Simulation summary

We ran hybrid DFT (HSE06) on the O-site Cl dopant in a-InGaZnO4 (3 K/ps quench) (averaged across sites) (remark: a learned potential made the glass; not checked against measurements) and found that its O vacancy filling energy relative to ½Cl2 (q = 0 empty, q = +1 filled, E_F at the CBM, negative if exothermic) is -1.63 eV and its O vacancy filling energy relative to ½Cl2 (q = +2 empty, q = +1 filled, E_F at the CBM, negative if exothermic) is -1.70 eV.
We ran HSE06 (relaxed in HSE06) on the nitrogen-on-oxygen substitutional defect in amorphous indium-gallium-zinc oxide (In:Ga:Zn molar ratio of 3:1:2) (O site, originally CN = 3 with r(O–Zn) = 1.93, 1.94 Å and r(O–In) = 2.05 Å) (remark: a learned potential made the glass; not checked against measurements, and a related check on crystals missed; one site in one model) and found that its O vacancy filling energy relative to ½N2 (q = 0 empty, q = -1 filled, E_F at the CBM, negative if exothermic) is 0.96 eV and its O vacancy filling energy relative to ½N2 (q = +2 empty, q = -1 filled, E_F at the CBM, negative if exothermic) is 0.69 eV.
We ran DFT (r2SCAN) on the chlorine-on-oxygen substitutional defect in amorphous indium-gallium-zinc oxide (In:Ga:Zn molar ratio of 5:1:6) (O site originally coordinated by three Zn at 1.94, 1.97 and 2.03 Å and one In at 2.10 Å) (remark: a learned potential made the glass; not checked against measurements; one site in one model) and found that its O vacancy filling energy relative to ½Cl2 (q = 0 empty, q = +1 filled, E_F at the CBM, negative if exothermic) is -2.50 eV and its O vacancy filling energy relative to ½Cl2 (q = +2 empty, q = +1 filled, E_F at the CBM, negative if exothermic) is -1.43 eV.
We ran HSE06 (relaxed in HSE06) on O-site Cl in amorphous In-Zn mixed oxide ([In]:[Zn] = 1:2) (O site, first shell in the undefected cell: 2 Zn at 2.02, 2.04 Å + 2 In at 2.09, 2.16 Å) (remark: a learned potential made the glass; not checked against measurements; one site in one model) and found that its O vacancy filling energy relative to ½Cl2 (q = 0 empty, q = +1 filled, E_F at the CBM, negative if exothermic) is -1.64 eV and its O vacancy filling energy relative to ½Cl2 (q = +2 empty, q = +1 filled, E_F at the CBM, negative if exothermic) is -1.20 eV.
When O-site N in amorphous Ga-Zn mixed oxide ([Ga]:[Zn] = 1:5) (where the host O had one 1.84 Å bond to Ga and three bonds to Zn of 1.96, 2.06 and 2.15 Å) is calculated with DFT (r2SCAN) (remark: a learned potential made the glass; not checked against measurements, and a related check on crystals missed; one site in one model), the O vacancy filling energy relative to ½N2 (q = 0 empty, q = -1 filled, E_F at the CBM, negative if exothermic) is -0.15 eV and the O vacancy filling energy relative to ½N2 (q = +2 empty, q = -1 filled, E_F at the CBM, negative if exothermic) is -1.24 eV.
We ran HSE06 (relaxed in HSE06) on O-site N in amorphous In-Zn mixed oxide ([In]:[Zn] = 5:1) (O site, originally CN = 4 with r(O–In) = 2.08, 2.13, 2.17, 2.27 Å) (remark: a learned potential made the glass; not checked against measurements, and a related check on crystals missed; one site in one model) and found that its O vacancy filling energy relative to ½N2 (q = 0 empty, q = -1 filled, E_F at the CBM, negative if exothermic) is 0.92 eV and its O vacancy filling energy relative to ½N2 (q = +2 empty, q = -1 filled, E_F at the CBM, negative if exothermic) is 1.65 eV.
When Cl on O's site in amorphous In-Ga oxide (In:Ga = 2:1) (at an O site originally bonded to In at 2.08 Å, In at 2.14 Å, In at 2.15 Å, In at 2.40 Å) is calculated with hybrid DFT (HSE06) (remark: a learned potential made the glass; not checked against measurements; one site in one model), the O vacancy filling energy relative to ½Cl2 (q = 0 empty, q = +1 filled, E_F at the CBM, negative if exothermic) is -1.03 eV and the O vacancy filling energy relative to ½Cl2 (q = +2 empty, q = +1 filled, E_F at the CBM, negative if exothermic) is -0.70 eV.
We ran DD-PBE0 on the fluorine-on-oxygen substitutional defect in amorphous indium-gallium-zinc oxide (In:Ga:Zn molar ratio of 1:1:2) (O site originally coordinated by three Zn (1.93, 2.01, 2.11 Å) and one In (2.08 Å)) (remark: a learned potential made the glass; not checked against measurements; one site in one model) and found that its O vacancy filling energy relative to ½F2 (q = 0 empty, q = +1 filled, E_F at the CBM, negative if exothermic) is -3.19 eV and its O vacancy filling energy relative to ½F2 (q = +2 empty, q = +1 filled, E_F at the CBM, negative if exothermic) is -4.91 eV.
When F on O's site in amorphous In-Ga-Zn oxide (In:Ga:Zn = 2:1:2) (at an O site originally bonded to Ga at 1.90 Å, In at 2.04 Å, In at 2.11 Å) is calculated with DFT (r2SCAN) (remark: a learned potential made the glass; not checked against measurements; one site in one model), the O vacancy filling energy relative to ½F2 (q = 0 empty, q = +1 filled, E_F at the CBM, negative if exothermic) is -4.46 eV and the O vacancy filling energy relative to ½F2 (q = +2 empty, q = +1 filled, E_F at the CBM, negative if exothermic) is -3.95 eV.
We ran DD-PBE0 on F occupying the oxygen site in a-In2O3 (O site, originally CN = 4 with r(O–In) = 2.12, 2.12, 2.18, 2.25 Å) (remark: a learned potential made the glass; not checked against measurements; one site in one model) and found that its O vacancy filling energy relative to ½F2 (q = 0 empty, q = +1 filled, E_F at the CBM, negative if exothermic) is -4.59 eV and its O vacancy filling energy relative to ½F2 (q = +2 empty, q = +1 filled, E_F at the CBM, negative if exothermic) is -4.45 eV.
When the nitrogen-on-oxygen substitutional defect in amorphous indium-gallium-zinc oxide (In:Ga:Zn molar ratio of 1:2:1) (averaged across sites) is calculated with hybrid DFT (HSE06) (remark: a learned potential made the glass; not checked against measurements, and a related check on crystals missed; the sites that gave a value needn't be typical), the O vacancy filling energy relative to ½N2 (q = 0 empty, q = -1 filled, E_F at the CBM, negative if exothermic) is 0.12 eV and the O vacancy filling energy relative to ½N2 (q = +2 empty, q = -1 filled, E_F at the CBM, negative if exothermic) is -0.22 eV.
When F on O's site in amorphous In-Ga oxide (In:Ga = 1:2) (at an O site originally bonded to Ga at 1.78 Å, In at 2.05 Å, In at 2.12 Å) is calculated with DD-PBE0 (remark: a learned potential made the glass; not checked against measurements; one site in one model), the O vacancy filling energy relative to ½F2 (q = 0 empty, q = +1 filled, E_F at the CBM, negative if exothermic) is -3.51 eV and the O vacancy filling energy relative to ½F2 (q = +2 empty, q = +1 filled, E_F at the CBM, negative if exothermic) is -5.93 eV.
We ran hybrid DFT (HSE06) on the nitrogen-on-oxygen substitutional defect in amorphous indium-gallium-zinc oxide (In:Ga:Zn molar ratio of 5:1:3) (where the host O had one 2.10 Å bond to Zn and three bonds to In of 2.10, 2.12 and 2.33 Å) (remark: a learned potential made the glass; not checked against measurements, and a related check on crystals missed; one site in one model) and found that its O vacancy filling energy relative to ½N2 (q = 0 empty, q = -1 filled, E_F at the CBM, negative if exothermic) is 0.84 eV and its O vacancy filling energy relative to ½N2 (q = +2 empty, q = -1 filled, E_F at the CBM, negative if exothermic) is 1.28 eV.
When O-site F in amorphous Ga-Zn mixed oxide ([Ga]:[Zn] = 1:1) (O site, first shell in the undefected cell: 2 Ga at 1.92, 1.96 Å + 2 Zn at 2.00, 2.21 Å) is calculated with HSE06 (relaxed in HSE06) (remark: a learned potential made the glass; not checked against measurements; one site in one model), the O vacancy filling energy relative to ½F2 (q = 0 empty, q = +1 filled, E_F at the CBM, negative if exothermic) is -4.53 eV and the O vacancy filling energy relative to ½F2 (q = +2 empty, q = +1 filled, E_F at the CBM, negative if exothermic) is -5.43 eV.
When O-site F in amorphous Ga-Zn mixed oxide ([Ga]:[Zn] = 1:2) (where the host O had one 1.92 Å bond to Ga and three bonds to Zn of 1.96, 1.99 and 2.09 Å) is calculated with DFT (r2SCAN) (remark: a learned potential made the glass; not checked against measurements; one site in one model; includes a lasting rearrangement of the glass), the O vacancy filling energy relative to ½F2 (q = 0 empty, q = +1 filled, E_F at the CBM, negative if exothermic) is -3.91 eV and the O vacancy filling energy relative to ½F2 (q = +2 empty, q = +1 filled, E_F at the CBM, negative if exothermic) is -4.18 eV.
We ran HSE06 (relaxed in HSE06) on the fluorine-on-oxygen substitutional defect in amorphous indium-gallium-zinc oxide (In:Ga:Zn molar ratio of 2:3:1) (averaged across sites) (remark: a learned potential made the glass; not checked against measurements) and found that its O vacancy filling energy relative to ½F2 (q = 0 empty, q = +1 filled, E_F at the CBM, negative if exothermic) is -4.07 eV and its O vacancy filling energy relative to ½F2 (q = +2 empty, q = +1 filled, E_F at the CBM, negative if exothermic) is -4.52 eV.
When the fluorine-on-oxygen substitutional defect in amorphous indium-gallium-zinc oxide (In:Ga:Zn molar ratio of 3:2:1) (O site, originally CN = 3 with r(O–Ga) = 1.85, 1.88 Å and r(O–In) = 2.20 Å) is calculated with DD-PBE0 (remark: a learned potential made the glass; not checked against measurements; one site in one model), the O vacancy filling energy relative to ½F2 (q = 0 empty, q = +1 filled, E_F at the CBM, negative if exothermic) is -4.42 eV and the O vacancy filling energy relative to ½F2 (q = +2 empty, q = +1 filled, E_F at the CBM, negative if exothermic) is -4.41 eV.
When the fluorine-on-oxygen substitutional defect in amorphous indium-gallium-zinc oxide (In:Ga:Zn molar ratio of 10:1:1) (at an O site with original In–O bond lengths of 2.01, 2.12 and 2.14 Å) is calculated with hybrid DFT (HSE06) (remark: a learned potential made the glass; not checked against measurements; one site in one model), the O vacancy filling energy relative to ½F2 (q = 0 empty, q = +1 filled, E_F at the CBM, negative if exothermic) is -4.02 eV and the O vacancy filling energy relative to ½F2 (q = +2 empty, q = +1 filled, E_F at the CBM, negative if exothermic) is -4.31 eV.
We ran HISS on the fluorine-on-oxygen substitutional defect in amorphous indium-gallium-zinc oxide (In:Ga:Zn molar ratio of 4:2:3) (host O site with Ga/Zn/Zn/In neighbours originally at 1.82/1.97/2.02/2.26 Å) (remark: a learned potential made the glass; not checked against measurements; one site in one model) and found that its O vacancy filling energy relative to ½F2 (q = 0 empty, q = +1 filled, E_F at the CBM, negative if exothermic) is -4.69 eV and its O vacancy filling energy relative to ½F2 (q = +2 empty, q = +1 filled, E_F at the CBM, negative if exothermic) is -4.81 eV.
We ran DFT (r2SCAN) on the nitrogen-on-oxygen substitutional defect in amorphous indium-gallium-zinc oxide (In:Ga:Zn molar ratio of 3:1:1) (O site, originally CN = 4 with r(O–In) = 2.10, 2.18, 2.23, 2.40 Å) (remark: a learned potential made the glass; not checked against measurements, and a related check on crystals missed; one site in one model) and found that its O vacancy filling energy relative to ½N2 (q = 0 empty, q = -1 filled, E_F at the CBM, negative if exothermic) is 0.16 eV and its O vacancy filling energy relative to ½N2 (q = +2 empty, q = -1 filled, E_F at the CBM, negative if exothermic) is 1.03 eV.
When N on O's site in amorphous In-Zn oxide (In:Zn = 1:1) (at an O site originally bonded to Zn at 1.96 Å, In at 2.09 Å, In at 2.14 Å, Zn at 2.22 Å) is calculated with HSE06 (relaxed in HSE06) (remark: a learned potential made the glass; not checked against measurements, and a related check on crystals missed; one site in one model), the O vacancy filling energy relative to ½N2 (q = 0 empty, q = -1 filled, E_F at the CBM, negative if exothermic) is 1.12 eV and the O vacancy filling energy relative to ½N2 (q = +2 empty, q = -1 filled, E_F at the CBM, negative if exothermic) is 1.79 eV.
We ran HISS on O-site N in amorphous In-Ga mixed oxide ([In]:[Ga] = 3:1) (where the host O had one 1.91 Å bond to Ga and three bonds to In of 2.20, 2.21 and 2.33 Å) (remark: a learned potential made the glass; not checked against measurements, and a related check on crystals missed; one site in one model) and found that its O vacancy filling energy relative to ½N2 (q = 0 empty, q = -1 filled, E_F at the CBM, negative if exothermic) is -1.20 eV and its O vacancy filling energy relative to ½N2 (q = +2 empty, q = -1 filled, E_F at the CBM, negative if exothermic) is -0.70 eV.
When O-site N in amorphous In-Ga mixed oxide ([In]:[Ga] = 1:1) (O site, first shell in the undefected cell: 2 Ga at 1.98, 2.04 Å + 2 In at 2.16, 2.54 Å) is calculated with DD-PBE0 (remark: a learned potential made the glass; not checked against measurements, and a related check on crystals missed; one site in one model), the O vacancy filling energy relative to ½N2 (q = 0 empty, q = -1 filled, E_F at the CBM, negative if exothermic) is -1.01 eV and the O vacancy filling energy relative to ½N2 (q = +2 empty, q = -1 filled, E_F at the CBM, negative if exothermic) is -1.93 eV.
When N occupying the oxygen site in a-Ga2O3 (at an O site with original Ga–O bond lengths of 1.86, 1.86 and 1.91 Å) is calculated with DD-PBE0 (remark: a learned potential made the glass; not checked against measurements, and a related check on crystals missed; one site in one model), the O vacancy filling energy relative to ½N2 (q = 0 empty, q = -1 filled, E_F at the CBM, negative if exothermic) is -1.69 eV and the O vacancy filling energy relative to ½N2 (q = +2 empty, q = -1 filled, E_F at the CBM, negative if exothermic) is -5.57 eV.